At the RPBE level, ε-cobalt monosilicide (remark: doubtful: it includes the strain energy of another functional's geometry) shows a ΔE$_f$ of -0.56 eV/atom. Measurements on CoSi (P213) find a formation enthalpy of -100.4 kJ/mol (298 K).

According to PET-MAD-S 1.6 (machine-learned potential), Cd$_3$S$_2$Se (space group P3m1, No. 156) has a ΔE$_f$ of -0.80 eV/atom.

At the PBEsol level, PbGe$_3$ (space group Cmcm, No. 63) shows a ΔE$_f$ of 0.17 eV/atom.

According to PET-OMat-S (machine-learned potential), Ag2S (space group Cmcm) has a ΔE$_f$ of -0.07 eV/atom. In experiments on Ag2S (P21/c), the formation enthalpy is -32.6 kJ/mol.

At the MACE-MPA-0 (machine-learned potential) level, KNa4Ba (space group P-6m2) shows a ΔE$_f$ of 0.00 eV/atom.

According to PBE+D3(BJ), ZrSnS$_2$Se$_2$ (space group P2/m, No. 10) has a ΔE$_f$ of -0.92 eV/atom.

According to PBE, Na$_2$NbSbO$_6$ (space group R3, No. 146) has a ΔE$_f$ of -2.06 eV/atom.

At the PBEsol level, rock-salt ZrN (space group Fm-3m) shows a ΔE$_f$ of -1.97 eV/atom. In the lab, it shows a formation enthalpy of -87 kcal/mol (298 K).

At the LDA level, niobium(V) oxide (space group Pbam, No. 55) shows a ΔE$_f$ of -2.85 eV/atom. In the lab, Nb2O5 (phase not stated) shows a formation enthalpy of -454 kcal/mol, or -2.81 eV/atom (298 K).

At the PBEsol level, Hf$_2$SnGeO$_8$ (space group Pm, No. 6) shows a ΔE$_f$ of -2.54 eV/atom.

At the PBEsol level, Sn3Ge2Pb (space group Imm2) shows a ΔE$_f$ of 0.10 eV/atom.

According to AM05, Pd2Pt4Ge3 (space group Amm2) (remark: doubtful: it includes the strain energy of another functional's geometry) has a ΔE$_f$ of -0.41 eV/atom.